First-principles data

MACE-MPA-0 (machine-learned potential) gives monoclinic Hf$_6$CN$_5$ (No. 12) a formation energy of -1.7 eV/atom.

vdW-DF-cx gives hexagonal TaW$_2$ (No. 194) a formation energy of 0.1 eV/atom.

r2SCAN meta-GGA gives monoclinic La$_4$Pd$_4$Zn$_3$Sn (No. 6) a formation energy of -0.8 eV/atom.

BEEF-vdW gives CaZrAs2O8 (C2/m) a formation energy of -2.2 eV/atom.

r²SCAN+D3(BJ)-ATM predicts that orthorhombic BaCaCdAs$_2$ (No. 36) has a formation energy of -1.2 eV/atom.

DFT-LDA predicts that hexagonal Y$_3$NiGa$_3$Si$_2$ (No. 189) (remark: doubtful: it includes the strain energy of another functional's geometry) has a formation energy of -0.7 eV/atom.

DFT (PBEsol) predicts that Ni5Ag3 (Cmmm) has a formation energy of 0.3 eV/atom.

HSE06 hybrid DFT gives trigonal SrZnO$_2$ (No. 152) a formation energy of -2.1 eV/atom.

r²SCAN+SOC gives rhombohedral Ba$_4$CaTe$_5$ (No. 166) (remark: doubtful: it includes the strain energy of another functional's geometry) a formation energy of -2.1 eV/atom.

r2SCAN meta-GGA predicts that tetragonal Ti$_2$TaNbMo$_{12}$ (No. 139) has a formation energy of -0.1 eV/atom.

HSE06 hybrid DFT predicts that tetragonal CoAu$_2$Zn$_5$ (No. 139) (remark: doubtful: it includes the strain energy of another functional's geometry) has a formation energy of 0.0 eV/atom.

r2SCAN meta-GGA predicts that tetragonal Ti$_2$CrCo (No. 123) has a formation energy of -0.1 eV/atom.

r2SCAN meta-GGA predicts that Ga3Al2N3SbAs (Cm) has a formation energy of -0.4 eV/atom.

SevenNet-l3i5 (machine-learned potential) gives tetragonal Ti$_2$Mo$_2$N$_3$ (No. 139) a formation energy of -1.0 eV/atom.

HSE06 hybrid DFT predicts that monoclinic Mg$_2$V$_3$O$_8$ (No. 12) has a formation energy of -2.6 eV/atom.

r2SCAN meta-GGA predicts that cubic HfRhPdSn (No. 216) has a formation energy of -0.7 eV/atom.

r2SCAN meta-GGA predicts that CaMgAg4Au (I-4m2) has a formation energy of -0.3 eV/atom.

HSE06 hybrid DFT gives monoclinic Ba$_4$SiGeTe$_8$ (No. 6) a formation energy of -1.2 eV/atom.

HSE06 hybrid DFT predicts that YCuHf2N4 (Cmcm) has a formation energy of -1.4 eV/atom.

r²SCAN+SOC predicts that cubic MgPtAgGa (No. 216) (remark: doubtful: it includes the strain energy of another functional's geometry) has a formation energy of -0.5 eV/atom.

PET-MAD-S 1.6 (machine-learned potential) predicts that trigonal Ta$_2$WMo$_5$N$_8$ (No. 156) has a formation energy of -0.6 eV/atom.

DFT (PBEsol) gives monoclinic BaCoSe$_2$O$_8$ (No. 12) (remark: doubtful: the cell isn't fully relaxed) a formation energy of -1.2 eV/atom.

rev-vdW-DF2 gives Li2Y2I5Br3 (Cm) a formation energy of -1.8 eV/atom.

PET-OMAD-S (machine-learned potential) predicts that YSc4 (I4/m) has a formation energy of 0.1 eV/atom.